[PBEsol + non-self-consistent spin-orbit coupling on rescaled r2SCAN geometries] WSi2 (I4/mmm), isolated [001] wire in vacuum, 0.77 nm in diameter,, 27 atoms/cell, cell formula W9Si18 (remark: run without spin, though it may be magnetic): density of states at the Fermi level = 0.754 states/(eV atom)
[scalar-relativistic Hartree-Fock] isolated Al⁰–Tc⁰ atom pair, energy: CM frame, scattering: classical, potential: repulsive part, state: lowest found (remark: not checked against measurements): momentum-transfer cross section at 100 eV = 3.75 Å², momentum-transfer cross section at 300 eV = 2.21 Å², momentum-transfer cross section at 1000 eV = 1.07 Å², momentum-transfer cross section at 3000 eV = 0.508 Å²
[LAK on r2SCAN geometries] non-crystalline In–Ga–Zn oxide with [In]:[Ga]:[Zn] = 2:2:1, Ga atom (bonded to 4 O at 1.82 to 1.89 Å), pristine, quenched model 5 (remark: such values missed their lab check; a learned potential made the glass): NQCC C_Q for Ga-71 = 15.3 MHz
[PBEsol (partly with r2SCAN force constants) + T-matrix and Boltzmann transport] MgO (Fm-3m), barium-for-magnesium substitution, neutral defects at 1e20 cm⁻³ (remark: the same calculation in r2SCAN missed its lab check): mean inverse phonon lifetime at 2 THz from defect-induced force-constant changes alone = 0.72 ns⁻¹, mean inverse phonon lifetime at 3 THz from defect-induced force-constant changes alone = 4.5 ns⁻¹, mean inverse phonon lifetime at 4 THz from defect-induced force-constant changes alone = 24 ns⁻¹, mean inverse phonon lifetime at 6 THz from defect-induced force-constant changes alone = 190 ns⁻¹, mean inverse phonon lifetime at 8 THz from defect-induced force-constant changes alone = 180 ns⁻¹, mean inverse phonon lifetime at 12 THz from defect-induced force-constant changes alone = 250 ns⁻¹
[r2SCAN] polar orthorhombic ZrO2 (space group 29) with cation-site Mg at 3.12% and compensating O vacancies on 1.56% of the O sublattice, (001) layer biaxially strained by +1%, one Zr31MgO63 quasirandom cell, no configurational averaging (remark: not checked against measurements): ⟨ε^S⟩, static relative permittivity = 26.8, low-frequency dielectric constant along the growth direction at constant strain = 29.1, ⟨ε∞⟩ = 4.94, low-frequency dielectric constant along [100], the long axis, at constant strain = 22.0, low-frequency dielectric constant along [010], clamped cell = 29.4, κ along the polar axis c (static, fixed strain) = 29.1
[PBEsol] tetragonal (P42/nmc) ZrO2 with Ti on 6.25% of the cation sites, clamped to the polar phase's (111) plane at +1% biaxial strain, in its own lowest orientation, one quasi-random Zr30Ti2O64 cell (remark: not checked against measurements; the tetragonal cell is distorted, and is tetragonal only on average): ⟨ε∞⟩ = 5.61
[ωB97M-V//ωB97X-D3(BJ)] gaseous ZrClBr, name: bromochlorozirconium: spin multiplicity of the ground state = 3
[HISS] an O vacancy near the interface of amorphous HfO2 on amorphous SiO2, 0.3 Å into the amorphous HfO2 from interface 1, at a site bonded to 1 Hf + 1 Si (remark: one site in one model; a metastable level in HSE06; a lower structure may be missing; the same calculation in HSE06 missed its lab check): Fermi level above the amorphous HfO2 VBM at which charge states +2 and +1 have equal formation energy = 4.53 eV
[ωB97M(2)//PBE0-D3(BJ)] gas-phase reaction Li(acac) + H2O → Li(OH) + Hacac, acac: acetylacetonato (remark: not checked against measurements): ΔH(298 K) of reaction = 144.5 kJ mol⁻¹
[RPBE//rev-vdW-DF2] reaction cyclo[CH2CH2CH2CHCH]* → cyclo[CH2CH2CHCHCH]* + H* on Mo/Si-terminated tetragonal MoSi2(110) (remark: the reactant is unbound in this method, so this means little): intrinsic activation energy of the surface step, from the adsorbed reactant = 0.74 eV
[r2SCAN ΔSCF on r2SCAN+rVV10 geometries] AlN(10-10) with one OH on each surface Al atom and one H on each surface N atom, surface O atom (bonded to H and Al, and to Hf of the adsorbate; donating an H bond to O; level with the adsorbate-free surface's top heavy atom) beside the adsorbed product of the step O-H* + HfCl4 → O-HfCl3* + HCl, adsorbed at a surface density of 1.08 × 10¹⁴ per cm² (remark: its lab check passed, but had no case like this; the surface is metastable, as it has a lower form; the product may have lower forms): O 1s core-level binding energy (CLBE, from the surface's pre-adsorption vacuum level, aligned to one measured peak) = 537.13 eV
[scalar-relativistic ωB97M-V] isolated Tc⁰–Ag⁰ atom pair, lowest-lying state found, measured from the free-atom dissociation limit (remark: not checked against measurements): interaction potential at an internuclear distance of 2.4 Å = -1.021 eV
[ωB97X-D3(BJ)] product complex of the gas-phase silylation Rh(cod)Cp + SiH4 → Rh(SiH3)(cod) + CpH, singlet; cod: 1,5-cyclooctadiene: separation of the hydrogen and carbon atoms between which the reaction forms a bond = 1.10 angstrom, Mayer bond order of the new H–C bond made by the reaction = 0.95
[rev-vdW-DF2//r2SCAN+rVV10] bulk solid AlF3 (R-3c), etch reaction AlF3(s) + 2 NH3(g) → AlF3(NH3)2(g) (remark: only r2SCAN+rVV10 has a lab check's verdict): overall reaction energy per removed atom = 0.28 eV
[r2SCAN+rVV10] β-Si3N4(0001) surface with NH2 and NH densities of 6.0 and 6.0 per nm², after 2.7 HF per nm² were adsorbed, removal of one surface atom as NH3(g), 1.50 nm² supercell (remark: not checked against measurements; an upper bound): ΔE_removal at the most favorable site found, with any ligands drawn from the surface = 0.57 eV
[LAK + Boltzmann transport with a constant mean free path] CsCl-type LiPd (Pm-3m), relaxed using the r2SCAN functional (remark: the same calculation in r2SCAN missed its lab check): apparent carrier conc. n_Hall at 295 K (from magnitude of avg. RH) = 3.99 ×10²² cm⁻³, μH/λ at 295 K (mean free path λ in nm) = 1.45 cm²/Vs
[r2SCAN on r2SCAN+rVV10 geometries] clean (100)-oriented TiN surface, Cl atom (bonded to Al, and to Ti of the surface) of intact adsorbed AlMe2Cl, adsorbed at a surface density of 0.86 × 10¹⁴ per cm²: Bader effective charge of chlorine in the ground state = -0.82 e
[RPBE//rev-vdW-DF2] CH3C(CH)O* on Ni/Si-terminated NiSi(111) (remark: the same calculation in rev-vdW-DF2 missed its lab check): formation energy w.r.t. CH4(g) + H2O(g) + H2(g) = 2.78 eV
[r2SCAN+rVV10] adsorbate-free Mo(110), As atom (bonded to 3 H, and to Mo of the surface) of intact adsorbed AsH3, adsorbed at a surface density of 0.89 × 10¹⁴ per cm² (remark: at best metastable, as a reacted form is lower): bonded As–H distance = 1.51 angstrom, length of the As-Mo bond to the substrate = 2.59 angstrom, Δz above the uppermost heavy atom of the adsorbate-free surface = 2.6 angstrom
[HSE06 on r2SCAN+rVV10 geometries] slab model of the orthorhombic Pca21 HfO2 (111) surface (free-standing, 3 cation layers), polar c axis, optimized in-plane lattice constants, as-cut surface areas used, unpassivated (remark: not checked against measurements): bulk energy of the parent phase with respect to monoclinic P21/c bulk = 72.4 meV per cation, vacuum-level shift on going from the negatively to the positively polarised face = -1.47 eV
[r2SCAN] interstitial oxygen in amorphous gallium zinc oxide (Ga:Zn = 1:1), charge -1, with O bonded to Zn at 1.94 Å, Ga at 1.94 Å, Zn at 1.99 Å (remark: a learned potential made the glass): atoms-in-molecules (AIM) charge on that oxygen atom = -0.93 e
[r2SCAN] the asymmetric 90° grain boundary (1 0 -3)/(-5 3 6) in Os2Al3-type Ru2Al3: excess volume divided by interface area, δV = 0.32 angstrom, smallest distance between two Al atoms = 2.48 angstrom, nearest-neighbor Al-Ru distance (shortest) = 2.33 angstrom, smallest distance between two Ru atoms = 2.50 angstrom
[harmonic transition-state theory on RPBE//rev-vdW-DF2] elementary step SiHI3* + * → SiI3* + H* on NiSi2(111) with Si termination (remark: the reactant is unbound in this method, so this means little): lg(k_fwd/s⁻¹) at 200 °C = 10.3, lg(k_fwd/s⁻¹) at 300 °C = 10.8, lg(k_fwd/s⁻¹) at 400 °C = 11.1
[r2SCAN on HSE06 geometries] alpha-quartz SiO2, zirconium-for-silicon substitution next to a missing oxygen atom, charge +1, spin 1/2, about C1 symmetry, nucleus: Zr with 3 O at 1.89 Å, part of the defect, 3.03 Å from the atom with the most spin (remark: this charge is never the stable one; the isotropic part is numerically unsure by about 3 MHz; the isotropic part lacks core polarization; in a test radical the isotropic part was over 25% off the all-electron value): ⁹¹Zr Fermi contact term A_iso = -246 MHz